Crystal  Space group  Case  Method  Remark  ⁵³Cr isotropic hyperfine parameter a [MHz]  Axial part (A∥ − A_iso)/2 of the ⁵³Cr hyperfine tensor [MHz]
HfZrO4  Pc  Cr on Hf's site, polar orthorhombic phase, Hf and Zr in alternate (001) planes, charge +1, spin 1/2, about C1 symmetry, nucleus: Cr with 6 O at 1.61 to 2.13 Å, part of the defect and with the most spin  DD-PBE0 on HSE06 geometries  transition-metal guests' couplings missed their lab check; may be spin-contaminated; the orbital term is left out, and may be large  27.4  27.1
3C-SiC  F-43m  Cr_Si, 3C polytype, charge 0, spin 1, about Td symmetry, nucleus: Cr with 4 C at 1.95 Å, part of the defect and with the most spin  r²SCAN on HSE06 geometries  transition-metal guests' couplings missed their lab check; the orbital term is left out, and may be large; in a test radical the isotropic part was over 25% off the all-electron value  7.75  0.00